Simulation summary

a-Si2N2O (1.7 NH2 nm⁻², 3.4 OH nm⁻², 3.4 NH nm⁻²), etch step (*N)(*O)2Si(NH2) + HF(g) + HF(g) → (*N)(*O)SiF(NH2) + *OH + HF(g) (HF breaking the Si-O back bond, with a second HF as the proton's relay), at the Si that starts bonded to O at 1.63, O at 1.64, N at 1.71 and N at 1.72 Å, whose 1.63 Å bond breaks, 1.18 nm² cell / RPBE//r2SCAN+rVV10 (remark: r2SCAN+rVV10 missed its lab check on barriers; a higher saddle may lie on the way; its edge-sharing tetrahedra may be unusually reactive; one patch of a glass that a learned potential made; one site of one small amorphous model; the surface is metastable, as it has a lower form) / activation barrier (from the adsorbed state) 1.44 eV / transition-state energy (relative to the separated reactants) 0.43 eV / reverse barrier (from the adsorbed products) 0.68 eV
S at the Ir/TaN coincidence phase boundary, (111) plane of Ir against the N-terminated (0001) plane of WC-type TaN, one solute atom per 1.02 nm², matched at 16:13 surface cells, rotated by 13.9°, TaN strained by 2.7% and 2.7% / RPBE (remark: the same calculation in r2SCAN missed its lab check; an idealized interface, with no sites tried inside the TaN; the fracture surfaces are metastable) / Rice-Wang change in the work of separation per solute atom (negative if embrittling) (solute on the TaN fracture surface) -1.73 eV
gaseous GaBr3(CO), name: tribromo(carbonyl)gallium / binary-encounter-Bethe (BEB) theory on G0W0 levels//ωB97X-D3(BJ) (remark: this method missed its lab check) / peak total electron-impact ionization cross section 17.8 Å²
gaseous Cr(CO)5(NCMe), name: (acetonitrile)pentacarbonylchromium / binary-encounter-Bethe (BEB) theory on G0W0 levels//ωB97X-D3(BJ) (remark: not checked against measurements) / total electron-impact ionization cross section at 8 eV 0.292 Å² / total electron-impact ionization cross section at 10 eV 1.07 Å² / total electron-impact ionization cross section at 12 eV 1.77 Å² / total electron-impact ionization cross section at 15 eV 3.09 Å² / total electron-impact ionization cross section at 20 eV 7.97 Å² / total electron-impact ionization cross section at 30 eV 16.2 Å²
(0001)-oriented α-Al2O3 with a hydroxylated surface (15.3 bridging OH sites/nm²), band of the bend of OH bonded to two Al (mixed with the bend of OH bonded to two Al and Ti; the 2nd highest in wavenumber of 3 such; one mode per cell) at the reacting site after the step O-SiMe3* + TiCl4 → O-TiCl3* + SiMe3Cl (earlier: SiMe3(NMe2) binds at O-H and loses NMe2 as HNMe2), 1.4 nm² cell / rev-vdW-DF2 (remark: not checked against measurements; the product may have lower forms; less sure, as it couples to atoms that were held) / infrared intensity (per cell, field normal to the surface) 17 km/mol
amorphous In-Ga mixed oxide with a molar In-to-Ga ratio of 1:2, O atom (neighbours Ga at 1.86 Å (which has 4 O), Ga at 1.90 Å (5 O), In at 2.07 Å (5 O); 3.8 Å from the defect) at an O vacancy (charge 0; the missing O was bonded to 1 In and 2 Ga; nearest metals Ga at 1.7 Å, In at 1.8 Å, Ga at 2.4 Å, Ga at 3.4 Å and Ga at 3.4 Å) / LAK with a full core hole on r2SCAN geometries (remark: such values missed their lab check; a learned potential made the glass; it may ionize in a larger cell) / shift of the onset of the O K-edge absorption (relative to the same atom without the defect) 0.34 eV / shift of the centroid of the O K-edge absorption (relative to the same atom without the defect) -0.19 eV
dissociation of adsorbed SiHCl3 into adsorbed SiHCl2 and Cl on Co/Si-terminated CoSi(100) with 20.5 preadsorbed Co atoms per nm², 1.17 nm² cell / RPBE//rev-vdW-DF2 (remark: an adsorbed state may be short-lived; further bonds break past the saddle) / reverse activation barrier from the separately adsorbed products 2.50 eV
Zn_4 on α-cristobalite SiO2(101) with 4.9 F/nm², lowest form found, unreacted with the surface / HSE06+D3(BJ)//r2SCAN+rVV10 (remark: the same calculation in r2SCAN+rVV10 missed its lab check) / binding energy per atom against isolated adatoms (positive if bound) 0.09 eV / binding energy per atom against free atoms (positive if bound) 0.34 eV / energy to split into adsorbed clusters of 2 and 2 atoms 0.31 eV
clean (10-10)-oriented GaN surface, reaction Al(CH3)3(g) → Al(CH3)2* + CH3* (dissociative adsorption; Al(CH3)2 goes to the N atom and CH3 to the Ga atom) at two top atoms that face each other across a trough (bare Ga and bare N), 1.32 nm² cell / transition-state theory on r2SCAN+rVV10 (remark: this method missed its lab check on barriers) / log10 of the rate constant of crossing the barrier in s⁻¹ (from the adsorbed state, 700 °C) 11.6 / log10 of the rate constant of crossing the barrier in s⁻¹ (from the adsorbed state, 900 °C) 11.7 / log10 of the rate constant of crossing the barrier in s⁻¹ (from the adsorbed state, 1100 °C) 11.7
the reaction SiH(CH3)3* → SiH(CH3)2* + CH3* on Ru(0001) precovered with 3.1 Me-amd per nm², 1.59 nm² cell, Me-amd: N,N'-dimethylacetamidinate / rev-vdW-DF2 (remark: the barrier may be too high, as the path starts above the reactants' lowest state; the barrier may be too low, as DFT didn't follow the whole path) / Si-C distance in the transition state (breaking bond) 2.70 Å / magnitude of the transition state's imaginary frequency (rigid slab) 399 cm-1 / net Bader charge on the adsorbate in the transition state -0.26 e / zero-point correction to the forward barrier -0.10 eV
Sn in place of Cu at the θ-CuAl2(001) (Al-terminated)/TiN(001) coincidence interface, one solute atom per 0.72 nm², matched at 1:4 surface cells, rotated by 0°, TiN strained by 0.3% and 0.3% / DFT-r2SCAN (remark: this method missed its lab check; an idealized interface, with no sites tried inside the TiN) / Rice-Wang change in the work of separation per solute atom (negative if embrittling) (solute on the CuAl2 fracture surface) -1.56 eV / change in the work of separation per area (solute on the CuAl2 fracture surface) -0.35 J/m²
cubic gallium arsenide in F-43m, As-site P impurity at the Lomer edge dislocation with Ga core, Burgers vector 1/2⟨110⟩, line along ⟨110⟩, glide plane (001), core structure: 5/7 ring, one defect per 16.0 Å of line / dielectric-dependent r2SCAN hybrid on r2SCAN geometries (remark: the same calculation in r2SCAN missed its lab check in Si; the crystal between the cell's cores is strongly sheared) / binding energy to the dislocation (positive if they attract, charge 0) 0.21 eV
amorphous In-Ga-Zn-O (In:Ga:Zn = 3:2:1), O atom (bonded to 2 In and 1 Ga; 2.97 Å from the defect) at an O vacancy (charge 0; the missing O was bonded to 4 In; nearest metals In at 1.7 Å, In at 2.1 Å, In at 2.1 Å, In at 2.3 Å and Ga at 3.3 Å) / DFT-r2SCAN (remark: such values missed their lab check; a learned potential made the glass) / quadrupole coupling C_Q of ¹⁷O 5.23 MHz / field-gradient asymmetry η 0.29
breaking of the W-O bond in a cluster model of WO3, WO2(OH)-OWO2OH, on reaction with Cl⁻ in the aqueous phase, 3 further explicit waters, etchant at 1 mol/L, a path on which the metal first binds the new group / r2SCAN-D4/SMD//B3LYP-D4 (remark: this method missed its lab check; no saddle was found, so a constrained structure stands in for it; includes the metal's uptake of water; the metal may hold too few waters; forms with a further bridge, which can be much lower, were left out) / Gibbs energy of the second transition state relative to the separated reactants (W-O breaks, 25 °C) -13.8 kJ/mol
amorphous Al2O3 film on a β-Ga2O3(-201) substrate, Ga atom (bonded to 1 H at 1.58 Å and 3 O at 1.88 to 1.93 Å; bonded to the added H; 0.2 Å into the β-Ga2O3 from the interface) at interstitial H (charge -1; 1.1 Å into the amorphous Al2O3 from the interface) in a stack / r2SCAN ΔSCF on HSE06 geometries (remark: atoms' shifts narrowly missed their lab check; one small model of the interface; the glass has partly ordered) / core-level Ga 2p binding-energy shift (relative to the same atom without the defect) -1.19 eV
anatase TiO2 in I41/amd, Bi on Ti's site, net spin 1 μB at charge 0 and 0 μB at charge -1 / DFT-HSE06 (remark: one charge is never the lowest (negative U)) / transition level above valence band (0/-1) 2.34 eV / transition level below conduction band (0/-1) 1.34 eV